First-principles data

r²SCAN+rVV10 predicts that Ti(0001) on Ti-ended Ti2AlC(0001) (211 MAX structure) (remark: this method failed its lab check) has an ideal work of separation (W_sep) of 4.22 J m-2 and a W_adh (upper limit 2 × metal surface energy) of 4.22 J m-2.

r²SCAN+rVV10 with HSE06 band edges predicts that orthorhombic Ag3AsS4 (010) with a X1-La2SiO5 (10-1) overlayer has a valence band lineup (La2SiO5 measured from Ag3AsS4) of -1.26 eV and a conduction band lineup (La2SiO5 measured from Ag3AsS4) of 3.39 eV.

r²SCAN+rVV10 with HSE06 band edges predicts that YVO4 (100) covered by Pb (001) has an n-type Schottky barrier height of 0.31 eV.

DFT-HSE06 predicts that substitutional Te on the As site at the Au(001)/GaAs(001) interface (impurity sheet density 1.56×10¹⁴ cm⁻²) (remark: the reference site may not be converged; a lone dopant may differ; an idealized interface; the same calculation in r2SCAN failed its lab check on Si and Ge) has a segregation energy from bulk GaAs of -1.11 eV.

r²SCAN+rVV10 gives hexagonal ZrB2 (10-11)/trigonal MgAl2C2 (0001) a closest atomic contact across the interface of 2.22 Å and an interfacial dipole energy of 0.34 eV.

r²SCAN+rVV10 with HSE06 band edges gives corundum-structured In2O3 (0001) covered by Cu (111) an n-type Schottky barrier height of -0.29 eV.

r²SCAN with HSE06 band edges predicts that Sr on a CdSe (0001) substrate (remark: this method failed a lab check: a barrier's change between two contacts on one III–V crystal; this method failed a lab check: a barrier's change between two nitrides or other such compounds on Si or Ge) has an n-type Schottky barrier height of -0.51 eV and a p-type Schottky barrier height of 1.93 eV.

r²SCAN+rVV10 predicts that ScN (001) covered by Bi (0001) (remark: this method failed its lab check) has an ideal work of separation (W_sep) of 0.45 J m-2, a W_adh (upper limit 2 × metal surface energy) of 0.45 J m-2 and a contact angle of 64 deg.

r²SCAN+rVV10 with HSE06 band edges predicts that 1L-MoSSe (Se side down) on an Y (10-10) electrode (remark: this method failed a lab check: a barrier's change between two contacts, against spectra) has an n-type Schottky barrier height of 0.666 eV and a p-type Schottky barrier height of 1.281 eV.

r²SCAN+rVV10 gives hexagonal SrPd5 (10-10)/cubic GaN (110) a closest atomic contact across the interface of 2.06 Å and an interfacial dipole energy of 0.30 eV.

r²SCAN+rVV10 with HSE06 band edges predicts that cubic Si (110) with a tetragonal CuGaSe2 (110) overlayer has a valence band lineup (CuGaSe2 measured from Si) of -0.34 eV.

DFT-r2SCAN predicts that crystalline AlMo on top of amorphous HfO2, with 4.5 O/nm² at the interface (remark: a learned potential made the glass) has an electrode work function (WF) after interface cleavage of 4.676 eV and an unrelaxed work of adhesion of 2.929 J m-2.